GGA-PBEsol gives Cl6KNa2Y (space group R-3, No. 148) a mean electronic dielectric constant ε∞ of 2.571, a polarization-averaged long-wavelength refractive index of 1.604 and a linear birefringence (e-ray index minus o-ray index) of 0.041.

GGA-PBEsol predicts that a (100) surface slab of AuCaGa (film thickness ~8 Å, plane indexed on the ordered lattice, Y replacing the outermost Ca atoms) has a work function Φ of 3.27 eV.

SevenNet-l3i5 (machine-learned potential) predicts that the (11-20) surface of InGa2BAs4 (space group R3m) (3.9 Å film) has a surface energy σ of 0.24 J m⁻².

GGA-PBEsol gives the (100) surface plane of Co2NiPt (space group I4/mmm, No. 139) (t_film = 3.6 Å) a total magnetic moment per atom of 1.27 Bohr magnetons per atom.